Computed values

Task: estimate the rev-vdW-DF2//r2SCAN+rVV10 result for the reaction O-Sn(tBu)(NMe2)2* + H2O → O-Sn(tBu)(NMe2)(OH)* + HNMe2 (co-reactant's ligand exchange; following O-H* + Sn(tBu)(NMe2)3 → O-Sn(tBu)(NMe2)2* + HNMe2; the grafted Sn is bonded to one O of the surface) on α-cristobalite SiO2(101) with a single-silanol surface concentration of 4.9 × 10¹⁴ cm⁻² (slab area 1.63 nm² per cell) (remark: r2SCAN+rVV10 missed its lab check on barriers).
Answer: barrier height ΔE‡ referenced to the adsorbed reactant state 0.28 eV, transition-state energy relative to the separated reactants -0.39 eV, backward activation energy from the adsorbed product complex 0.24 eV and overall activation energy (maximum energy increase from any state to any later state, including desorption) 0.66 eV

Q: What does TASK on r2SCAN geometries give for Be-substituted 4H-SiC (P63mc, 6.25% of C atoms replaced, dopant density 3.0×10²¹ cm⁻³) (ordered neutral k-site dopants, 4 Si neighbors, undoped-host lattice (r2SCAN), site sym. 3m, w/o SOC) (remark: not checked against measurements; another form is close in energy, and other methods may prefer it; one dopant per cell can't show mixed charge states)?
A: The number of free carriers each dopant contributes to the host bands is 0.00.

Q: What does ωB97M-V/SMD//B3LYP-D4 give for GeH2(SiH3)-H + H2O2 + NH3 in water, oxidation at the Ge-H bond (cluster model of SiGe) (3 additional explicit water molecules, 1 M preassociated etchant, single-step oxidation) (remark: this method missed its lab check)?
A: The ΔG(separated reactants → reactant complex) at 25 °C is 27.4 kJ/mol and the relative free energy of the product complex (PC) at 25 °C, with the sum of the isolated reactants set to zero is -330.8 kJ/mol.

Task: estimate the r2SCAN result for Al3Sc [Pm-3m] (L12 structure, in tension along [221], other stresses relaxed).
Answer: transverse strain along [1-10] at 15% tensile strain -2.0 %, transverse strain along [1-10] at 17.5% tensile strain -2.3 %, transverse strain along [1-10] at 20% tensile strain -2.5 % and transverse strain along [1-10] at 22.5% tensile strain -0.6 %

Q: What does HSE06 give for the arsenic vacancy with an added chlorine atom near the interface of Al2O3 deposited on cation-terminated In0.5Ga0.5As(001) (depth 2.0 Å in In0.5Ga0.5As from interface 1, upper cation-terminated In0.5Ga0.5As(001)/Al2O3 interface) (remark: one site in one model)?
A: The total spin magnetisation in charge state +2 is 0.00 Bohr magnetons, the d_min of the Cl atom (bond to Ga, q = +2) is 2.475 Å and the net atomic charge on the Cl atom from IAO population analysis, charge state +2 is -0.22 e.

Q: What does TASK give for V_O with added H near the a-Al2O3/a-SiO2 interface (a-Al2O3 side of interface 1, d = 5.2 Å) (remark: one site in one model; includes a wider rearrangement of the stack; its depth differs with its charge; the same calculation in HSE06 missed its lab check)?
A: The defect level (+1/-1) above EV of a-Al2O3 is 4.93 eV.

Task: estimate the PBEsol on r2SCAN geometries result for solute Mn atoms in Hf [P6_3/mmc] (remark: the same calculation in r2SCAN missed its lab check on differences between solutes).
Answer: equilibrium Ea for diffusion via vacancies, from the ground-state site 3.27 eV

Q: What does HSE06 give for a defect pair of Te at a substitutional site and Te at a substitutional site in diamond cubic Si (charge +1, spin 1/2, about C3v symmetry, nucleus: Si with 4 Si at 2.34 to 2.36 Å, 5.75 Å from the atom with the most spin, mean of 3 alike) (remark: probably depends on the cell's size; the isotropic part lacks core polarization)?
A: The ²⁹Si isotropic hyperfine coupling constant is -17.8 MHz and the A_dip(²⁹Si) (A∥ = A_iso + 2A_dip) is -0.33 MHz.

Q: What does r2SCAN+rVV10 give for the reaction O-H* + O-SiH3* → (O)2SiH2* + H2 (later ligand exchange; following O-H* + SiH3(NiPr2) → O-SiH3* + HNiPr2; the grafted Si is bonded to one O of the surface) on hydroxylated monoclinic HfO2(001) surface bearing 7.6 bridging OH per nm² (slab area 1.06 nm² per cell) (remark: this method missed its lab check on barriers; may be largely strain)?
A: The activation energy Ea is 0.82 eV and the backward activation energy from the adsorbed product complex is 0.74 eV.

Task: estimate the rev-vdW-DF2 on r2SCAN+rVV10 geometries result for one Hf atom on free-standing monolayer 1H-MoSe2 with two neighbouring empty Se columns (remark: not checked against measurements; leaving the opening costs more; at its deepest site the atom has taken the place of one Mo, which it pushed off).
Answer: permeation barrier across the sheet, referenced to the lowest-energy site 1.20 eV

Q: What does PBEsol give for the band of the skeletal bend at N bonded to two C and two Mo (mixed with the symmetric Mo-N stretch of N bonded to two C and two Mo; rock of CH3 bonded to N; the higher in wavenumber of 2 such; one mode per cell) at the reacting site after the step SiMe3(NMe2) → SiMe3* + NMe2* on θ_O = 0.5 ML on Mo(110), threefold hollow sites, (2×1) (supercell cross-section 1.1 nm²) (remark: such values missed their lab check in r2SCAN+rVV10; the product may have lower forms)?
A: The harmonic frequency is 523 cm⁻¹.

Q: What does PBE0-D3(BJ) on r2SCAN+rVV10 geometries give for the reaction Si-N + HCl → Si-Cl + H-N of one molecule with one Si-N bond in amorphous-phase Si2N2O (for a single 1.72 Å bond selected for its low transition-state energy, attacked Si coordinated by 1 O and 3 N, leaving N by 3 Si at 87° and 122° to that bond) (remark: a learned potential made the glass)?
A: The computed gamma-point energy gap of the simulation cell before exposure to the molecule is 4.96 eV and the computed zone-center band gap of the supercell with the intact molecule next to the reaction site is 4.94 eV.

Task: estimate the r2SCAN result for Ca on Ga's site next to interstitial H in beta-Ga2O3 [C2/m] (charge 0, on the Ga site with 6 O at 1.94 to 2.07 Å).
Answer: Bader effective charge of an individual O atom at a distance of 3.0 Å from the defect center -1.32 e, ⟨q_Bader⟩ over 3 O atoms at 3.1 Å from the defect centre -1.31 e, Bader effective charge of an individual Ga atom at a distance of 3.3 Å from the defect center 1.90 e, Bader effective charge of an individual O atom at a distance of 3.4 Å from the defect center -1.31 e, Bader effective charge of an individual O atom at a distance of 3.5 Å from the defect center -1.30 e and Bader effective charge of an individual Ga atom at a distance of 3.6 Å from the defect center 1.99 e

Task: estimate the LDA result for P42/nmc tetragonal Hf0.5Zr0.5O2, Ag on 6.25% of cation sites, compensating O vacancies on 4.69% of O sites (stress-free, Hf15Zr15Ag2O61 SQS supercell, one configuration) (remark: not checked against measurements; the tetragonal cell is distorted, and is tetragonal only on average).
Answer: tr(ε∞)/3 5.31

Task: estimate the HISS result for Mg-site Re in MgO [Fm-3m] (net spin moment: 1 μB for charge 0, 0 μB for charge -1) (remark: such values missed their lab check).
Answer: structural relaxation energy of the q = 0 state from the atomic positions of the q = -1 state 1.23 eV, SHR in charge state 0, from the geometry of charge state -1 16, effective phonon energy at charge 0, 0/-1 configuration coordinate 75 meV, structural relaxation energy of the q = -1 state from the atomic positions of the q = 0 state 1.25 eV, SHR in charge state -1, from the geometry of charge state 0 16 and effective phonon energy at charge -1, 0/-1 configuration coordinate 73 meV

Q: What does transition-state theory on PBEsol with r2SCAN+rVV10's prefactor give for an individual tungsten atom adsorbed on the (100) surface of copper under an equibiaxial compressive strain of 3% (remark: not checked against measurements; the adatom is metastable, as it's lower once it enters or rearranges the surface; functionals disagree on its spin)?
A: The site-to-site jump frequency per path along the easiest direction at 25 °C is 0.40 s⁻¹, the site-to-site jump frequency per path along the easiest direction at 100 °C is 150 s⁻¹, the site-to-site jump frequency per path along the easiest direction at 250 °C is 120000 s⁻¹ and the site-to-site jump frequency per path along the easiest direction at 400 °C is 5.2e+06 s⁻¹.